Computed values

formula & system & method & remark & result \\
\hline
freestanding (101)-oriented Hf0.5Zr0.5O2 thin film 12 cation layers thick, cut from the ferroelectric orthorhombic Pca2_1 phase & polar axis along c, alternating Hf and Zr planes, clean surfaces & r2SCAN+rVV10 & not checked against measurements; it may have no barrier to the lower form; only metastable & mean cation–O bond length for 2-coordinate O on the negatively polarized surface 1.99 Å; mean Bader charge on O atoms coordinated to 2 cations on the negatively poled surface -1.24 e; mean cation–O bond length for 3-coordinate O on the negatively polarized surface 2.14 Å; mean Bader charge on O atoms coordinated to 3 cations on the negatively poled surface -1.31 e \\
freestanding (111)-oriented ZrO2 thin film 3 cation layers thick, cut from the ferroelectric orthorhombic Pca2_1 phase & spontaneous polarization along c, positive termination takes up 1 OH⁻ and negative termination 1 H⁺, both per 46 Å² & r2SCAN+rVV10 & not checked against measurements & mean cation–O bond length for 2-coordinate O on the negatively polarized surface 2.01 Å; mean Bader charge on O atoms coordinated to 2 cations on the negatively poled surface -1.28 e; mean cation–O bond length for 3-coordinate O on the negatively polarized surface 2.16 Å; mean Bader charge on O atoms coordinated to 3 cations on the negatively poled surface -1.34 e; mean cation–O bond length for 4-coordinate O on the negatively polarized surface 2.19 Å; mean Bader charge on O atoms coordinated to 4 cations on the negatively poled surface -1.34 e \\
a free-standing (100) film of 6 cation layers cut from polar orthorhombic (Pca21) HfO2 & polar axis c, bare & r2SCAN+rVV10 & not checked against measurements & average metal–oxygen bond distance for surface O bonded to 2 cations 2.01 Å; average Bader charge of 2-fold coordinated surface O -1.27 e; average metal–oxygen bond distance for surface O bonded to 3 cations 2.07 Å; average Bader charge of 3-fold coordinated surface O -1.30 e; average metal–oxygen bond distance for surface O bonded to 4 cations 2.22 Å; average Bader charge of 4-fold coordinated surface O -1.34 e \\